Calculations on the reaction 2 TiI4(g) + SiCl4(g) + 4 H2(g) → TiSi(s) + TiCl4(g) + 8 HI(g) with optB88-vdW//rev-vdW-DF2 (remark: this method missed its lab check, putting depositions too far uphill) yield an electronic reaction energy ΔEr of 6.09 eV, a ΔrG at 200 °C, pi = 1 bar for every gas of 4.38 eV, a ΔrG at 300 °C, pi = 1 bar for every gas of 4.07 eV and a ΔrG at 400 °C, pi = 1 bar for every gas of 3.77 eV. With r2SCAN+rVV10//rev-vdW-DF2, we obtain for the reaction MoH2Cp2(g) + 2 SiH3N(CH3)2(g) → MoSi2(s) + 2 CH3NCH2(g) + 5 C2H2(g) + 5 H2(g) (remark: this method missed its lab check, putting depositions too far uphill) an electronic reaction energy ΔEr of 12.81 eV, a ΔrG at 200 °C, pi = 1 bar for every gas of 5.68 eV, a ΔrG at 300 °C, pi = 1 bar for every gas of 4.39 eV and a ΔrG at 400 °C, pi = 1 bar for every gas of 3.09 eV. With RPBE//rev-vdW-DF2, we obtain for the reaction Co(Me-amd)2(g) + SiHCl3(g) → CoSi(s) + 2 CH3NCNCH3(g) + C2H4(g) + 3 HCl(g) (Me-amd: N,N'-dimethylacetamidinate) (remark: this method missed its lab check, putting depositions too far uphill) an electronic reaction energy ΔEr of 2.63 eV, a ΔrG at 200 °C, pi = 1 bar for every gas of -0.45 eV, a ΔrG at 300 °C, pi = 1 bar for every gas of -1.02 eV and a ΔrG at 400 °C, pi = 1 bar for every gas of -1.59 eV. Calculations on the reaction Rh(acac)(cod)(g) + 11 HCOOH(g) → Rh(s) + 24 CO(g) + 41/2 H2(g) (acac: acetylacetonate, cod: 1,5-cyclooctadiene) with RPBE//rev-vdW-DF2 (remark: this method missed its lab check, putting depositions too far uphill) yield an electronic reaction energy ΔEr of 26.08 eV, a ΔrG at 200 °C, pi = 1 bar for every gas of -1.07 eV, a ΔrG at 300 °C, pi = 1 bar for every gas of -5.60 eV and a ΔrG at 400 °C, pi = 1 bar for every gas of -10.16 eV. With RPBE//rev-vdW-DF2, we obtain for the reaction Ru(CH3)Cp(CO)2(g) + 3 N2H4(g) → Ru(s) + 6 HCN(g) + 2 CO(g) + 7 H2(g) (remark: this method missed its lab check, putting depositions too far uphill) an electronic reaction energy ΔEr of 7.36 eV, a ΔrG at 200 °C, pi = 1 bar for every gas of -1.95 eV, a ΔrG at 300 °C, pi = 1 bar for every gas of -3.48 eV and a ΔrG at 400 °C, pi = 1 bar for every gas of -5.02 eV. With optB88-vdW//rev-vdW-DF2, we obtain for the reaction Sc(N(CH3)2)3(g) + 3 Al(C2H5)3(g) → Al3Sc(s) + 3 CH3NCH2(g) + 9 C2H4(g) + 6 H2(g) (remark: this method missed its lab check, putting depositions too far uphill) an electronic reaction energy ΔEr of 10.91 eV, a ΔrG at 200 °C, pi = 1 bar for every gas of 0.55 eV, a ΔrG at 300 °C, pi = 1 bar for every gas of -1.25 eV and a ΔrG at 400 °C, pi = 1 bar for every gas of -3.04 eV. Calculations on the reaction Rh(acac)(CO)2(g) + AlI3(g) + 1/2 H2(g) → RhAl(s) + CH3CCC(CH3)O(g) + 2 CO(g) + 3/2 I2(g) + H2O(g) (acac: acetylacetonate) with RPBE//rev-vdW-DF2 (remark: this method missed its lab check, putting depositions too far uphill) yield an electronic reaction energy ΔEr of 3.58 eV, a ΔrG at 200 °C, pi = 1 bar for every gas of 1.24 eV, a ΔrG at 300 °C, pi = 1 bar for every gas of 0.78 eV and a ΔrG at 400 °C, pi = 1 bar for every gas of 0.33 eV. Calculations on the reaction Mo(acac)3(g) + 9/2 N2H4(g) → Mo(s) + 9 HCN(g) + 6 CO(g) + 15 H2(g) (acac: acetylacetonate) with rev-vdW-DF2 (remark: this method missed its lab check, putting depositions too far uphill) yield an electronic reaction energy ΔEr of 21.32 eV, a ΔrG at 200 °C, pi = 1 bar for every gas of 0.53 eV, a ΔrG at 300 °C, pi = 1 bar for every gas of -2.92 eV and a ΔrG at 400 °C, pi = 1 bar for every gas of -6.39 eV. With r2SCAN+rVV10//rev-vdW-DF2, we obtain for the reaction 2 Co(acac)3(g) + 9 Al(CH3)3(g) → Co2Al9(s) + 1/2 CH3CHCH2(g) + 27/2 C2H4(g) + 12 CO(g) + 33/2 CH4(g) (acac: acetylacetonate) (remark: this method missed its lab check, putting depositions too far uphill) an electronic reaction energy ΔEr of 15.65 eV, a ΔrG at 200 °C, pi = 1 bar for every gas of -5.55 eV, a ΔrG at 300 °C, pi = 1 bar for every gas of -9.62 eV and a ΔrG at 400 °C, pi = 1 bar for every gas of -13.60 eV. With r2SCAN+rVV10//rev-vdW-DF2, we obtain for the reaction Ir(acac)3(g) + AlH3(N(CH3)3)(g) → IrAl(s) + 6 C2H4(g) + 3 HCHO(g) + HCN(g) + 2 CO(g) + H2O(g) (acac: acetylacetonate) (remark: this method missed its lab check, putting depositions too far uphill) an electronic reaction energy ΔEr of 8.97 eV, a ΔrG at 200 °C, pi = 1 bar for every gas of -0.34 eV, a ΔrG at 300 °C, pi = 1 bar for every gas of -2.10 eV and a ΔrG at 400 °C, pi = 1 bar for every gas of -3.85 eV. With RPBE//rev-vdW-DF2, we obtain for the reaction Ni(PF3)4(g) + 2 SiH2Cl2(g) → NiSi2(s) + 4 PF3(g) + 4 HCl(g) (remark: this method missed its lab check, putting depositions too far uphill) an electronic reaction energy ΔEr of 3.34 eV, a ΔrG at 200 °C, pi = 1 bar for every gas of -0.33 eV, a ΔrG at 300 °C, pi = 1 bar for every gas of -1.02 eV and a ΔrG at 400 °C, pi = 1 bar for every gas of -1.71 eV. Calculations on the reaction Ir(MeCp)(cod)(g) + 9/4 CH3OH(g) → Ir(s) + 7 C2H4(g) + 9/4 CO(g) (cod: 1,5-cyclooctadiene) with r2SCAN+rVV10//rev-vdW-DF2 (remark: this method missed its lab check, putting depositions too far uphill) yield an electronic reaction energy ΔEr of 5.75 eV, a ΔrG at 200 °C, pi = 1 bar for every gas of 0.22 eV, a ΔrG at 300 °C, pi = 1 bar for every gas of -0.81 eV and a ΔrG at 400 °C, pi = 1 bar for every gas of -1.82 eV.